Computed values

Calculations on Cu(Me-amd) adsorbed on Cu(111) (Me-amd: N,N'-dimethylacetamidinate) with optB88-vdW//rev-vdW-DF2 (remark: the same calculation in rev-vdW-DF2 missed its lab check on binding energies) yield a harmonic-oscillator adsorption free energy at 10 Pa, 200 °C of -1.51 eV, a harmonic-oscillator adsorption free energy at 10 Pa, 300 °C of -1.20 eV and a harmonic-oscillator adsorption free energy at 10 Pa, 400 °C of -0.88 eV. Calculations on CH3C(CH2)CH3 adsorbed on Ru(10-11) with rev-vdW-DF2 (remark: this method missed its lab check on binding energies) yield a harmonic-oscillator adsorption free energy at 10 Pa, 200 °C of -0.34 eV, a harmonic-oscillator adsorption free energy at 10 Pa, 300 °C of -0.07 eV and a harmonic-oscillator adsorption free energy at 10 Pa, 400 °C of 0.20 eV. With rev-vdW-DF2, we obtain for CHCOH_ads on rhodium (111) (remark: this method missed its lab check on binding energies) a harmonic-oscillator adsorption free energy at 10 Pa, 200 °C of -2.12 eV, a harmonic-oscillator adsorption free energy at 10 Pa, 300 °C of -1.84 eV and a harmonic-oscillator adsorption free energy at 10 Pa, 400 °C of -1.56 eV. With optB88-vdW//rev-vdW-DF2, we obtain for CH3 adsorbed on N-terminated ε-TaN(10-11) (remark: the same calculation in rev-vdW-DF2 missed its lab check on binding energies) a harmonic-oscillator adsorption free energy at 10 Pa, 200 °C of -1.59 eV, a harmonic-oscillator adsorption free energy at 10 Pa, 300 °C of -1.36 eV and a harmonic-oscillator adsorption free energy at 10 Pa, 400 °C of -1.13 eV. With optB88-vdW//rev-vdW-DF2, we obtain for Al(CH3)2F_ads on tungsten (110) (remark: the same calculation in rev-vdW-DF2 missed its lab check on binding energies; a bond is so stretched that an adsorbate may be little more than its pieces; some starts fell apart, so it may be short-lived) a harmonic-oscillator adsorption free energy at 10 Pa, 200 °C of -0.36 eV, a harmonic-oscillator adsorption free energy at 10 Pa, 300 °C of -0.07 eV and a harmonic-oscillator adsorption free energy at 10 Pa, 400 °C of 0.22 eV. Calculations on AlH3 adsorbed on Al/Sc-terminated Al3Sc(111) with r2SCAN+rVV10//rev-vdW-DF2 (remark: the same calculation in rev-vdW-DF2 missed its lab check on binding energies; some starts fell apart, so it may be short-lived) yield a harmonic-oscillator adsorption free energy at 10 Pa, 200 °C of -0.96 eV, a harmonic-oscillator adsorption free energy at 10 Pa, 300 °C of -0.72 eV and a harmonic-oscillator adsorption free energy at 10 Pa, 400 °C of -0.49 eV. With rev-vdW-DF2, we obtain for MoO2I adsorbed on Mo(110) (remark: this method missed its lab check on binding energies; a bond is so stretched that an adsorbate may be little more than its pieces; some starts fell apart, so it may be short-lived) a harmonic-oscillator adsorption free energy at 10 Pa, 200 °C of -4.79 eV, a harmonic-oscillator adsorption free energy at 10 Pa, 300 °C of -4.48 eV and a harmonic-oscillator adsorption free energy at 10 Pa, 400 °C of -4.18 eV. With rev-vdW-DF2, we obtain for CH3N(CH3)CH2C(CH3)O adsorbed on Ni/Si-terminated NiSi(111) (remark: this method missed its lab check on binding energies) a harmonic-oscillator adsorption free energy at 10 Pa, 200 °C of -1.04 eV, a harmonic-oscillator adsorption free energy at 10 Pa, 300 °C of -0.71 eV and a harmonic-oscillator adsorption free energy at 10 Pa, 400 °C of -0.37 eV. Calculations on the adsorbate cyclo[CH2CH2CH2CHCH] on a CoAl(110) slab with Al and Co both in the terminating layer with optB88-vdW//rev-vdW-DF2 (remark: the same calculation in rev-vdW-DF2 missed its lab check on binding energies) yield a harmonic-oscillator adsorption free energy at 10 Pa, 200 °C of 0.07 eV, a harmonic-oscillator adsorption free energy at 10 Pa, 300 °C of 0.35 eV and a harmonic-oscillator adsorption free energy at 10 Pa, 400 °C of 0.63 eV. Calculations on Ir(EtCp)(cod) adsorbed on Ir(211) (cod: 1,5-cyclooctadiene) with optB88-vdW//rev-vdW-DF2 (remark: the same calculation in rev-vdW-DF2 missed its lab check on binding energies) yield a harmonic-oscillator adsorption free energy at 10 Pa, 200 °C of -2.63 eV, a harmonic-oscillator adsorption free energy at 10 Pa, 300 °C of -2.29 eV and a harmonic-oscillator adsorption free energy at 10 Pa, 400 °C of -1.96 eV. Calculations on Hacac adsorbed on Al/Rh-terminated RhAl(110) (Hacac: acetylacetone (enol)) with rev-vdW-DF2 (remark: this method missed its lab check on binding energies) yield a harmonic-oscillator adsorption free energy at 10 Pa, 200 °C of 0.34 eV, a harmonic-oscillator adsorption free energy at 10 Pa, 300 °C of 0.67 eV and a harmonic-oscillator adsorption free energy at 10 Pa, 400 °C of 0.98 eV. Calculations on SiCl2I2 adsorbed on Si-terminated tetragonal WSi2(112) with RPBE//rev-vdW-DF2 (remark: the same calculation in rev-vdW-DF2 missed its lab check on binding energies; an adsorbate has partly split) yield a harmonic-oscillator adsorption free energy at 10 Pa, 200 °C of 0.77 eV, a harmonic-oscillator adsorption free energy at 10 Pa, 300 °C of 1.02 eV and a harmonic-oscillator adsorption free energy at 10 Pa, 400 °C of 1.26 eV. With optB88-vdW//rev-vdW-DF2, we obtain for Co/Si-terminated CoSi2(110) with adsorbed SiI2 (remark: the same calculation in rev-vdW-DF2 missed its lab check on binding energies; an adsorbate has partly split) a harmonic-oscillator adsorption free energy at 10 Pa, 200 °C of -1.23 eV, a harmonic-oscillator adsorption free energy at 10 Pa, 300 °C of -0.96 eV and a harmonic-oscillator adsorption free energy at 10 Pa, 400 °C of -0.70 eV. With r2SCAN+rVV10//rev-vdW-DF2, we obtain for Al(N(CH3)2)2(CH3) adsorbed on Al-terminated Al3Ti(110) (remark: the same calculation in rev-vdW-DF2 missed its lab check on binding energies) a harmonic-oscillator adsorption free energy at 10 Pa, 200 °C of -1.16 eV, a harmonic-oscillator adsorption free energy at 10 Pa, 300 °C of -0.82 eV and a harmonic-oscillator adsorption free energy at 10 Pa, 400 °C of -0.49 eV. With rev-vdW-DF2, we obtain for SiI3CH2CHCH2/NiSi2(111) (Si-terminated) (remark: this method missed its lab check on binding energies) a harmonic-oscillator adsorption free energy at 10 Pa, 200 °C of 0.29 eV, a harmonic-oscillator adsorption free energy at 10 Pa, 300 °C of 0.61 eV and a harmonic-oscillator adsorption free energy at 10 Pa, 400 °C of 0.94 eV. With optB88-vdW//rev-vdW-DF2, we obtain for the C2H4 adsorbate on a Sc/Si-terminated ScSi(010) slab (bulk axes c < a < b) (remark: the same calculation in rev-vdW-DF2 missed its lab check on binding energies) a harmonic-oscillator adsorption free energy at 10 Pa, 200 °C of 0.16 eV, a harmonic-oscillator adsorption free energy at 10 Pa, 300 °C of 0.40 eV and a harmonic-oscillator adsorption free energy at 10 Pa, 400 °C of 0.63 eV. With optB88-vdW//rev-vdW-DF2, we obtain for Cl adatom on the Si-terminated (10-12) surface of TaSi2 (remark: the same calculation in rev-vdW-DF2 missed its lab check on binding energies) a harmonic-oscillator adsorption free energy at 10 Pa, 200 °C of -2.55 eV, a harmonic-oscillator adsorption free energy at 10 Pa, 300 °C of -2.34 eV and a harmonic-oscillator adsorption free energy at 10 Pa, 400 °C of -2.14 eV. Calculations on AlI adsorbed on an aluminum-terminated γ-TiAl(110) slab with RPBE//rev-vdW-DF2 (remark: the same calculation in rev-vdW-DF2 missed its lab check on binding energies) yield a harmonic-oscillator adsorption free energy at 10 Pa, 200 °C of -0.88 eV, a harmonic-oscillator adsorption free energy at 10 Pa, 300 °C of -0.64 eV and a harmonic-oscillator adsorption free energy at 10 Pa, 400 °C of -0.39 eV. With optB88-vdW//rev-vdW-DF2, we obtain for Al(Me-amd)(C2H5)2 adsorbed on Al-terminated θ-CuAl2(001) (Me-amd: N,N'-dimethylacetamidinate) (remark: the same calculation in rev-vdW-DF2 missed its lab check on binding energies) a harmonic-oscillator adsorption free energy at 10 Pa, 200 °C of -0.20 eV, a harmonic-oscillator adsorption free energy at 10 Pa, 300 °C of 0.17 eV and a harmonic-oscillator adsorption free energy at 10 Pa, 400 °C of 0.53 eV. With r2SCAN+rVV10//rev-vdW-DF2, we obtain for SiCl2 adsorbed on RhSi(011) (MnP type, b < a < c setting) with Si termination (remark: the same calculation in rev-vdW-DF2 missed its lab check on binding energies) a harmonic-oscillator adsorption free energy at 10 Pa, 200 °C of -1.79 eV, a harmonic-oscillator adsorption free energy at 10 Pa, 300 °C of -1.53 eV and a harmonic-oscillator adsorption free energy at 10 Pa, 400 °C of -1.28 eV. Calculations on CH3CH2CH3 adsorbed on N/Ti-terminated TiN(100) with r2SCAN+rVV10//rev-vdW-DF2 (remark: the same calculation in rev-vdW-DF2 missed its lab check on binding energies) yield a harmonic-oscillator adsorption free energy at 10 Pa, 200 °C of 0.67 eV, a harmonic-oscillator adsorption free energy at 10 Pa, 300 °C of 0.89 eV and a harmonic-oscillator adsorption free energy at 10 Pa, 400 °C of 1.11 eV. With r2SCAN+rVV10//rev-vdW-DF2, we obtain for SiH3OC(CH3)(CHC(CH3)(O)) adsorbed on Ru/Si-terminated CsCl-type RuSi(110) (remark: the same calculation in rev-vdW-DF2 missed its lab check on binding energies; a lower, chelated state may have been missed) a harmonic-oscillator adsorption free energy at 10 Pa, 200 °C of -0.83 eV, a harmonic-oscillator adsorption free energy at 10 Pa, 300 °C of -0.49 eV and a harmonic-oscillator adsorption free energy at 10 Pa, 400 °C of -0.16 eV. Calculations on SiH3F on the Si/Ti-terminated C54 TiSi2(131) surface (a < b < c setting) with r2SCAN+rVV10//rev-vdW-DF2 (remark: the same calculation in rev-vdW-DF2 missed its lab check on binding energies) yield a harmonic-oscillator adsorption free energy at 10 Pa, 200 °C of -0.19 eV, a harmonic-oscillator adsorption free energy at 10 Pa, 300 °C of 0.06 eV and a harmonic-oscillator adsorption free energy at 10 Pa, 400 °C of 0.30 eV. With rev-vdW-DF2, we obtain for Al/Ni-terminated NiAl(110) with adsorbed Al(CH2CHCH2)I2 (remark: this method missed its lab check on binding energies; a bond is so stretched that an adsorbate may be little more than its pieces; some starts fell apart, so it may be short-lived) a harmonic-oscillator adsorption free energy at 10 Pa, 200 °C of -0.87 eV, a harmonic-oscillator adsorption free energy at 10 Pa, 300 °C of -0.59 eV and a harmonic-oscillator adsorption free energy at 10 Pa, 400 °C of -0.30 eV.